{"formula": "bare RuAl (110) substrate", "case": "surface Ru atom (bonded to H, 6 Al and 4 Ru; level with the adsorbate-free surface's top heavy atom) beside reacted HCl (split into Cl (on Al and Ru) and H (on Ru)), coverage = 1.00/nm2", "xc": "PBEsol ΔSCF on r²SCAN+rVV10 geometries", "remark": "its lab check passed, but had no case like this; other products may be lower", "Ru 3d5/2 chemical shift referenced to the substrate's own Ru 3d5/2 line [eV]": -0.07}